A recoiling N atom in Si2N2O (sinoite structure, axes c < b < a, bonded to 3 Si, 200-atom cell at 0 K, kicked about 3° off the line of one of its bonds, towards that neighbour, 3° from pointing at a bonded neighbour, 167° from the c axis, on a line that passes 0.1 Å from the Si atom 1.7 Å ahead, one trajectory after a recoil of 74 eV) was studied in PBEsol on r2SCAN geometries (remark: not checked against measurements), where its potential energy over the perfect crystal's (at the trajectory's highest frame) equals 51.41 eV.

Within DD-RSH-CAM, an interstitial Ta atom in cubic lanthanum oxide (remark: a lower state may be missing; an unsure finite-size correction; a charge may not be stable; this method missed its lab check on levels) is found to have an emission width at 300 K (hole capture at charge +4) of 0.74 eV.

W substituting for Al at the Σ5 (310)[001] symmetric tilt grain boundary in θ-CuAl2 (areal solute density 2.2 atoms/nm²) was studied in PBEsol + Landauer transport (remark: the same calculation in r2SCAN missed its lab check on pure metals' clean boundaries; may include another fault beside the boundary; may not be converged), where its specific resistance added to the clean boundary's equals 0.471 fΩ m², its specific resistance equals 0.919 fΩ m², its mean electron reflection probability equals 46.7 % and its Landauer conductance per area equals 0.5088 ×10¹⁵ S/m².

Within HSE06 ΔSCF, a Si atom (bonded to 3 O at 1.56 to 1.66 Å and 1 F at 1.66 Å; bonded to the added F; 0.6 Å into the amorphous HfO2 from the SiO2/HfO2 interface nearest the channel's upper face) at an O vacancy with added F (charge +1; at the SiO2/HfO2 interface nearest the channel's upper face) in a stack of La-doped HfO2/SiO2 bilayer on the Si(001) substrate (remark: atoms' shifts narrowly missed their lab check; one small model of the interface; the frozen core made Si's shifts 12% too large in test molecules; includes this model's interface dipole) is found to have a core-level Si 2p binding-energy shift (relative to the mean line inside the Si without the defect) of 4.35 eV.

the Ba5Hf4O13 member of the Ruddlesden-Popper homologous series (I4/mmm, cell relaxed at zero pressure) was studied in PBEsol (remark: not checked against measurements; its symmetry isn't settled), where its lowest zone-center optical phonon (44-atom cell, no LO-TO splitting) equals 14 cm-1 and its highest zone-center optical phonon (44-atom cell, no LO-TO splitting) equals 817 cm-1.

An O atom (bonded to 2 In and 2 Zn; 2.73 Å from the defect) at an O vacancy holding two H (charge 0; as two H on metals; the missing O was bonded to 1 In and 3 Zn; nearest metals Zn at 1.8 Å, In at 1.9 Å, Zn at 2.0 Å, Zn at 3.2 Å and Zn at 3.2 Å) in low-density a-InGaZnO4 model with ρ = 4.75 g·cm⁻³ was studied in r2SCAN (remark: not checked against measurements; a learned potential made the glass; includes a lasting rearrangement of the glass; with the core hole its sign may differ), where its initial-state O 1s binding-energy shift (relative to its element's mean in the defect-free film) equals 0.05 eV and its initial-state O 1s binding-energy shift (relative to the same atom without the defect) equals 0.20 eV.

a threefold-coordinated Ge atom with one dangling bond and three Ge neighbours, near the interface between GeO2 and Ge(001) (1.5 Å into the Ge from interface 2, total charge 0, reaction: Ge• + H2 → Ge-H + H) was studied in r2SCAN+rVV10 (remark: one path at one site in one model; not checked against measurements), where its reaction energy from separated reactants to separated products equals 1.54 eV.

Within r2SCAN on r2SCAN+rVV10 geometries, a C atom (in C4H10AlO; bonded to 3 H and C; one of 2 alike) of the adsorbed product of the step O-H* + AlMe2(OiPr) → O-AlMe(OiPr)* + CH4 on hydroxyl-terminated wurtzite ZnO(0001) with bridging OH at a surface density of 5.6 nm⁻² (adsorbed at an areal density of 0.92/nm²) (remark: the slab has an unscreened polarization field; the product may have lower forms) is found to have a Bader charge of C (ground state) of -0.01 e, a Bader charge of C (with the core hole, counting its charge) of -1.10 e, an adsorbate's gain of Bader electrons with the core hole (which overstates the charge transfer) of 0.12 and a range of the initial-state C 1s shifts over the like atoms (highest less lowest) of 0.15 eV.

Within PBEsol, the band of the antisymmetric Mo-O stretch of O bonded to Hf and Mo (one mode per cell) at the reacting site after the step O-H* + MoO2Cl2 → O-MoO2Cl* + HCl on amorphous HfO2 surface model (OH coverage = 6.7 nm⁻²) (lateral cell size 1.2 nm²) (remark: such values missed their lab check in r2SCAN+rVV10; one small patch, and a learned potential made the glass; the product may have lower forms) is found to have a harmonic wavenumber of 779 cm-1.

Within LAK on r2SCAN geometries, a Zn atom (bonded to 4 O; 2.49 Å from the defect) at interstitial H (charge -1; as a hydroxyl; nearest metals Zn at 2.5 Å, Zn at 2.5 Å, Zn at 2.5 Å, Zn at 2.6 Å and Zn at 3.1 Å) in amorphous indium-zinc oxide (1:5 In:Zn) (remark: such values missed their lab check; a learned potential made the glass; it may ionize in a larger cell; metals trap two of the electrons, and in HSE06 such forms are almost never as stable as charge +1) is found to have a quadrupole coupling C_Q of ⁶⁷Zn of -25.9 MHz.

the gas-phase insertion SiH(N(CH3)2)3 + SiF2 → CH3N(CH3)Si(N(CH3)2)(SiHF2)N(CH3)CH3 was studied in transition-state theory with Eckart tunneling on PW6B95-D3(BJ)//ωB97X-D3(BJ) (remark: the same calculation in ωB97M-V missed its lab check on rates; may be far slower at low pressure), where its log10 of the rate constant in cm³ molecule⁻¹ s⁻¹ (100 °C, high-pressure limit) equals -23.8, its log10 of the rate constant in cm³ molecule⁻¹ s⁻¹ (200 °C, high-pressure limit) equals -21.9, its log10 of the rate constant in cm³ molecule⁻¹ s⁻¹ (300 °C, high-pressure limit) equals -20.6 and its log10 of the rate constant in cm³ molecule⁻¹ s⁻¹ (400 °C, high-pressure limit) equals -19.7.

Within r2SCAN with HSE06 band edges + a polaron self-interaction correction, a Na atom occupying an Al lattice site in ordered Ga0.75Al0.25P in P-43m, No. 215 (chemically ordered alloy) (remark: may be too deep; a charge may not be stable) is found to have a transition level above valence band (-1/-2) of 0.92 eV and a transition level below conduction band (-1/-2) of 1.37 eV.